Formula, Theory, Remark, Thermochemical threshold energy at 0 K [eV]
gas-phase dissociative electron attachment e⁻ + Ti(NMe2)2(OH)2 → Ti(NMe2)(OH)2⁻ + NMe2, PBE0-D3(BJ)//ωB97X-D3(BJ), not checked against measurements; a ground state's spin is unsure, 3.01